DFT results

cyclo[C(C)CHCHCHCH]_ad + O_ad → cyclo[C(C)CCHCHCH]_ad + OH_ad on the (111) surface of Ir by optB88-vdW//rev-vdW-DF2 (remark: the same calculation in rev-vdW-DF2 missed its lab check) → E_a relative to separately adsorbed reactants 1.56 eV
ZrCp(NMe2)3 adsorbed on amorphous SiO2 with 4.1 OH per nm², coverage 0.69 per nm², intact by r2SCAN+rVV10 (remark: one small patch, and a learned potential made the glass; the surface is metastable, as it has a lower form; at best metastable, as a reacted form is lower in r2SCAN+rVV10) → E_def,surf 0.43 eV, E_def(adsorbate) 0.28 eV, E_int between the deformed adsorbate and surface -2.08 eV, non-local van der Waals contribution to the adsorption energy -0.60 eV
Si-doped wurtzite AlN with Si on 6.25% of cation sites and charge-compensating vacancies on 2.08% of cation sites, stress-free, one quasi-random Al44Si3N48 cell, single domain by LDA (remark: the same calculation in r2SCAN+rVV10 missed its lab check) → piezoelectric strain coefficient d33 6.1 pm/V, piezoelectric strain coefficient d31 -2.5 pm/V, piezoelectric strain coefficient d15 -3.3 pm/V, thin-film piezoelectric coefficient d33,f along c, substrate-clamped 4.62 pm/V
amorphous In-Zn oxide (In:Zn = 1:1), In atom (neighbours O at 2.06, 2.15, 2.18, 2.23 and 2.26 Å; nearest metal Zn at 3.03 Å; 2.23 Å from the defect) at an O vacancy (charge +1; the missing O was bonded to 2 In and 1 Zn; nearest metals In at 2.0 Å, Zn at 2.1 Å, In at 2.2 Å, In at 3.1 Å and In at 3.3 Å) by LAK on r2SCAN geometries (remark: not checked against measurements; a learned potential made the glass; it may ionize in a larger cell; the isotropic part lacks core polarization; this form is never the stable one in HSE06) → ¹¹⁵In Fermi contact hyperfine coupling 134 MHz, principal hyperfine parameter A_ii of ¹¹⁵In (smallest in magnitude) 123 MHz, principal ¹¹⁵In hyperfine coupling constant of intermediate magnitude 125 MHz, ¹¹⁵In A-tensor principal value (largest by absolute value) 154 MHz
amorphous In-Ga-Zn oxide (In:Ga:Zn = 2:2:1), Ga atom (bonded to 4 O; 2.48 Å from the defect) at interstitial H (charge +1; as a hydroxyl; nearest metals Ga at 2.3 Å, Ga at 2.5 Å, Zn at 2.6 Å, In at 2.7 Å and Zn at 3.2 Å) by r2SCAN (remark: such values missed their lab check; a learned potential made the glass) → NQCC C_Q for Ga-71 -20.0 MHz, asymmetry parameter of the nuclear quadrupole interaction 0.59
loss of one I atom from adsorbed Al(CH2CHCH2)I2 to the Al/Rh-terminated RhAl(110) surface, leaving Al(CH2CHCH2)I* and I* by RPBE//rev-vdW-DF2 → E_a from the adsorbed reactant 0.00 eV, energy of the activated complex relative to the reactant in the gas phase -1.79 eV
am-InGaZnO4 with a surface OH concentration of 6.9 per nm², surface Ga atom (bonded to 5 O; 4.4 Å below the adsorbate-free surface's top heavy atom) beside intact adsorbed BCl3, coverage 0.86 per nm² by r2SCAN+rVV10 (remark: one small patch, and a learned potential made the glass; the surface is metastable, as it has a lower form; a bond of the surface opens) → smallest bonded Ga–O distance 1.86 angstrom, longest Ga–O bond 2.01 angstrom
the gas-phase reaction Al(OMe)3 + HF → AlF(OMe)2 + MeOH by PBE0-D3(BJ) (remark: not checked against measurements) → reaction enthalpy at 298 K -45.4 kJ mol⁻¹, entropy of reaction, ΔS_rxn (T = 298 K, P = 1 bar) 28 J/(mol K)